Formula	System	Method	Remark	Result
Al(CH3CH(CH2)CH3)Br2 adsorbed on Al/Sc-terminated Al3Sc(111)	-	rev-vdW-DF2	-	longest carbon-carbon bond length in the adsorbate 1.54 Å
Ti(N(CH3)2)Cp adsorbed on Si-terminated C49-TiSi2(021) (axes a < c < b)	-	rev-vdW-DF2	some starts fell apart, so it may be short-lived	longest carbon-carbon bond length in the adsorbate 1.43 Å
Rh(acac)(cod) adsorbed on Rh(111) precovered with 5.7 NH per nm²	1.57 nm² cell, acac: acetylacetonate, cod: 1,5-cyclooctadiene	rev-vdW-DF2	-	longest carbon-carbon bond length in the adsorbate 1.54 Å; longest intra-adsorbate Rh-O bond length 2.05 Å; longest intra-adsorbate C-O bond length 1.29 Å; longest intra-adsorbate Rh-C bond length 2.13 Å
adsorbed cyclo[CH(SiH2)CHCHCHCH] on the Si-terminated CoSi2(111) surface	-	rev-vdW-DF2	-	longest carbon-carbon bond length in the adsorbate 1.54 Å
cyclo[CH(CH2CH3)CH2CH2CH2CH2]* on Si-terminated IrSi(011) (lattice axes b < a < c)	-	rev-vdW-DF2	-	longest carbon-carbon bond length in the adsorbate 1.55 Å
Ir(111) with adsorbed cyclo-CH(CH2CH3)CH2CH2CH2CH2	-	rev-vdW-DF2	-	longest carbon-carbon bond length in the adsorbate 1.54 Å; d(C–H) in the adsorbate 1.15 Å
CH2CH2CH2CH2CH2 ring adsorbed on Al/Rh-terminated RhAl(110)	-	rev-vdW-DF2	-	longest carbon-carbon bond length in the adsorbate 1.56 Å
HfCpNCl2 adsorbed on Hf/N-terminated HfN(100)	-	rev-vdW-DF2	the program warned about an electronic state	longest carbon-carbon bond length in the adsorbate 1.44 Å; longest intra-adsorbate Hf-Cl bond length 2.94 Å; d(Hf–N) in the adsorbate 1.91 Å
Ru(hfac)(CO) adsorbed on Ru(0001)	hfac: hexafluoroacetylacetonate	rev-vdW-DF2	-	longest carbon-carbon bond length in the adsorbate 1.54 Å; longest intra-adsorbate C-F bond length 1.37 Å
Ti(HN(CH3)2)(NH2)Cp adsorbed on N/Ti-terminated TiN(100)	-	rev-vdW-DF2	-	longest carbon-carbon bond length in the adsorbate 1.43 Å
cyclo[CH(SiH)CHCHCHCH] on Ni-terminated δ-Ni2Si(100) (axes b < a < c)	-	rev-vdW-DF2	-	longest carbon-carbon bond length in the adsorbate 1.52 Å
CH3C(CH2)CH3 adsorbate on Cu(111)	-	rev-vdW-DF2	-	longest carbon-carbon bond length in the adsorbate 1.50 Å